[RPBE] CoFeTe2 (100) (No. 44), 3.9 Å thin film (remark: doubtful): workfunction = 4.06 eV
[DFT (PBE)] WTaSi4 (100) (No. 12), 16.0 Å thin film: workfunction = 4.26 eV